Computed values

antipolar orthorhombic (Pbca) HfO2 with Y on 3.12% of the cation sites and H on 1.56% of the anion sites, stress-free, one quasi-random Hf31YO63H cell
functional: GGA-PBEsol
remark: not checked against measurements
smallest pseudocubic lattice constant: 4.999 Å
median of the three pseudocubic lattice parameters: 5.056 Å
largest pseudocubic lattice parameter: 5.221 Å